crystal & system & functional & remark & lowest-formation-energy charge state with the Fermi level at the valence band edge of 4H-SiC [e] & stable defect charge in the n-type limit (EF = E_CBM) of 4H-SiC [e] \\
\hline
Si vacancy near the interface of SiO2 on 4H-SiC(11-20) & 5.3 Å into the 4H-SiC from interface 2, at a site bonded to 4 C & HSE & one site in one model; shallow levels aren't counted; the defect moves or rebonds away from this site & 2 & -3 \\